Formula & Case & Method & Remark & E(pre-reaction complex) − E(surface) − E(gas-phase reactant) [eV] \\
\hline
low-cristobalite SiO2(101) carrying 4.9 single (Q³) SiOH groups per 100 Å² & reaction Mg-O-H* + ZnEt2 → Mg-O-ZnEt* + C2H6 (next cycle's ligand exchange; following O-H* + MgCp2 → O-Mg(C5H5)* + CpH and then O-Mg(C5H5)* + H2O → O-Mg(OH)* + CpH; the grafted Mg is bonded to two O and one OH of the surface), in-plane supercell area of 1.63 nm² & RPBE//r2SCAN+rVV10 & not checked against measurements; includes a rearrangement of the surface; other bonds change too; the starting surface has a lower form & 0.03 \\